First-principles data

Q: What does HSE06 give for hexagonal ClKO6P4 in P6/mmm, no. 191?
A: The computed least direct gap is 4.72 eV.

Task: estimate the r2SCAN+rVV10 result for rhombohedral GeN2Se2Th2 in R-3m, no. 166.
Answer: density 8.22 g/cm³ and cohesive energy 6.16 eV/atom

Q: What does phonons alone in PBEsol, at 300 K give for LiYCu2P2 in P-3m1?
A: The mean free path of electrons at 300 K is 24.1 nm.

Q: What does r2SCAN+rVV10 give for Zr3Te2 in I4/mmm?
A: The density is 6.86 g/cm³, the energy above competing phases is 43 meV/atom, the cohesive energy is 5.44 eV/atom and the states at Fermi level is 0.37 per eV per atom.

Q: What does r2SCAN+rVV10 give for tetragonal strontium lead selenide (Sr3PbSe4) in I4/mmm, no. 139?
A: The computed band gap is 1.93 eV.

Task: estimate the r²SCAN result for cubic lithium barium fluoride (LiBaF3) in Pm-3m, no. 221.
Answer: electronic permittivity by r2SCAN 2.49

Q: What does r²SCAN give for ZnGa2GeN4 in P-42m?
A: The electron effective mass is 0.19 m_e.

Q: What does r²SCAN give for SrGa4O7 in C2/c?
A: The holes' distance to the next band at their edge is 0.51 eV, the electrons' least distance to the next band, among the states near their edge is 2.64 eV, the holes' least distance to the next band, among the states near their edge is 0.44 eV, the distance from the electrons' edge to the other spin's is 0.00 eV and the distance from the holes' edge to the other spin's is 0.00 eV.

Task: estimate the r2SCAN+rVV10 result for spinel MgSc2Se4.
Answer: density 4.14 g/cm³, energy above competing phases 1 meV/atom and cohesive energy 4.84 eV/atom

Task: estimate the phonons alone in r2SCAN, at 300 K result for tetragonal intermetallic YNb7Zn2 in P4/mmm, no. 123.
Answer: mean free path of electrons at 300 K in r2SCAN 1.5 nm

Task: estimate the PBEsol, harmonic result for tetragonal actinium gold silicide (AcAu2Si2) in I4/mmm, no. 139 (element: Au).
Answer: lowest optical phonon at Γ (negative if imaginary) by PBEsol 54 cm⁻¹, highest phonon at Γ without the LO shift by PBEsol 285 cm⁻¹, lowest phonon among the waves that double the cell (negative if imaginary) by PBEsol 40 cm⁻¹, most imaginary phonon (negative, or 0 if there is none) by PBEsol 0 cm⁻¹, top of the phonon spectrum by PBEsol 299 cm⁻¹ and mean phonon frequency by PBEsol 152 cm⁻¹

Q: What does r²SCAN give for HgCd in P4/mmm?
A: The density is 11.23 g/cm³, the energy above competing phases is 15 meV/atom, the cohesive energy is 0.75 eV/atom and the states at Fermi level is 0.30 per eV per atom.